Computed values

CH3C(ads) on Mo(321), lateral cell area: 1.11 nm² | r²SCAN+rVV10//rev-vdW-DF2 | ΔE_f per adsorbate at 9.9 nm^-2 vs. CH4(g) and H2(g), mean 1.47 eV | ΔE_f per adsorbate at 10.8 nm^-2 vs. CH4(g) and H2(g), mean 1.63 eV
overlayer of F atoms on the mixed Ni/Si termination of NiSi(010) (axes chosen so that b < a < c), lateral cell area: 1.16 nm² | RPBE//rev-vdW-DF2 (remark: not checked against measurements) | mean formation energy per adsorbate at 0.9 per nm², against F2(g) -4.01 eV | mean formation energy per adsorbate at 3.5 per nm², against F2(g) -3.99 eV | mean formation energy per adsorbate at 6.9 per nm², against F2(g) -3.95 eV
SiF/t-WSi2(112), Si-terminated surface, lateral cell area: 1.24 nm² | r²SCAN+rVV10//rev-vdW-DF2 (remark: not checked against measurements; lies above a mixture of thinner and denser layers in rev-vdW-DF2; may be far too high, as forms that rebuild the surface were set aside) | adsorbate formation energy, averaged over all adsorbates at 6.4/nm², with respect to HF(g), SiH4(g) and H2(g) -1.43 eV
γ-TiAl(110) (Al termination) with a CN adlayer, lateral cell area: 1.37 nm² | rev-vdW-DF2 (remark: not checked against measurements; the surface itself rearranges; at best metastable in rev-vdW-DF2; lies above a mixture of thinner and denser layers in rev-vdW-DF2; may be far too high, as forms that rebuild the surface were set aside) | adsorbate formation energy, averaged over all adsorbates at 10.2/nm², with respect to CH4(g), NH3(g) and H2(g) 1.50 eV | adsorbate formation energy, averaged over all adsorbates at 13.9/nm², with respect to CH4(g), NH3(g) and H2(g) 1.62 eV
adlayer of CN on the Si-terminated (011) surface of MnP-type RhSi (lattice parameters b < a < c), lateral cell area: 1.58 nm² | rev-vdW-DF2 (remark: not checked against measurements; the surface itself rearranges) | adsorbate formation energy, averaged over all adsorbates at 7.6/nm², with respect to CH4(g), NH3(g) and H2(g) 2.70 eV | adsorbate formation energy, averaged over all adsorbates at 10.7/nm², with respect to CH4(g), NH3(g) and H2(g) 2.95 eV
(0001) facet of Ti5Si3, Si/Ti-terminated, with adsorbed SiH3, lateral cell area: 1.44 nm² | optB88-vdW//rev-vdW-DF2 (remark: not checked against measurements; its magnetic state may differ from rev-vdW-DF2's) | ΔE_f per adsorbate at 4.2 nm^-2 vs. SiH4(g) and H2(g), mean -1.22 eV | ΔE_f per adsorbate at 5.6 nm^-2 vs. SiH4(g) and H2(g), mean -0.98 eV
CHC adlayer on Al-terminated Al3Ti(110), lateral cell area: 1.4 nm² | r²SCAN+rVV10//rev-vdW-DF2 (remark: not checked against measurements; the surface itself rearranges; may be far too high, as forms that rebuild the surface were set aside) | ΔE_f per adsorbate at 8.6 nm^-2 vs. CH4(g) and H2(g), mean 3.50 eV | ΔE_f per adsorbate at 11.4 nm^-2 vs. CH4(g) and H2(g), mean 3.67 eV
layer of N adatoms on ScSi(010) with Sc/Si termination (c < a < b setting), lateral cell area: 1.16 nm² | optB88-vdW//rev-vdW-DF2 (remark: not checked against measurements; the surface itself rearranges) | mean formation energy per adsorbate at 14.6 per nm², against N2(g) -1.52 eV | mean formation energy per adsorbate at 15.5 per nm², against N2(g) -1.48 eV